DFT results

thortveitite-type Ge2In2O7 (C2/m), -3.6% isotropic strain within the (100) plane | PBE0-1/3 | theoretical smallest direct gap 5.579 eV; vs measured: unstrained Ge2In2O7 (C2/m): band gap = 4.43 eV